First-principles data

compound & space group & system & measured & theory & remark & ΔH$_f$ [eV per atom] \\
\hline
TlI & Cmcm & - & formation enthalpy = -124 kJ/mol, or -0.643 eV/atom (II, 298 K) & PET-MAD-S 1.6 (machine-learned potential) & doubtful: it includes the strain energy of another functional's geometry & -0.89 \\
platinum palladium nickel silicide PtPd$_2$NiSi$_4$ & No. 6 & - & - & DFT (PBE) & - & -0.53 \\
calcium bismuth niobium oxide Ca$_2$BiNbO$_6$ & No. 38 & - & - & r²SCAN+rVV10 & - & -2.58 \\
C15 LuFe2 & Fd-3m & spins ferromagnetic & - & DFT (PBEsol) & doubtful: it includes the strain energy of another functional's geometry & -0.18 \\
InB$_3$N$_4$ & No. 44 & - & - & DFT-LDA & doubtful: it includes the strain energy of another functional's geometry & -0.80 \\
bismuth iron titanium oxide Bi$_5$FeTi$_3$O$_{15}$ & No. 8 & - & - & PBE+U & - & -2.34 \\
ordered Ge$_{0.75}$Si$_{0.25}$ & No. 187 & - & - & DFT (r2SCAN) & - & 0.03 \\
Fe$_3$SSe$_2$ & No. 187 & - & - & DFT (PBE) & - & -0.11 \\
Mn-Ga compound Mn$_3$Ga & No. 221 & - & - & AM05 & doubtful: it includes the strain energy of another functional's geometry & 0.02 \\
ordered AlTe$_{0.25}$Se$_{0.25}$S$_{0.5}$ & No. 42 & - & - & DFT (PBE) & doubtful: it includes the strain energy of another functional's geometry & -0.43 \\
cubic perovskite PbSnO3 & Pm-3m & - & - & DFT-LDA & doubtful: it includes the strain energy of another functional's geometry & -1.63 \\
InGaTe2 & R-3m & - & - & revPBE+D3 & doubtful: it includes the strain energy of another functional's geometry & -0.30 \\
erbium sulfide ErS & No. 194 & - & - & PET-OMat-S (machine-learned potential) & - & -1.85 \\
antiperovskite Fe$_3$GaN & No. 221 & - & - & DFT (PBE) & - & -0.18 \\
titanium molybdenum nitride TiMoN$_2$ & No. 12 & - & - & DFT (PBE) & doubtful: it includes the strain energy of another functional's geometry & -1.19 \\
rubidium nickel vanadium oxide Rb$_4$NiV$_2$O$_6$ & No. 12 & - & - & PBE+U & - & -1.74 \\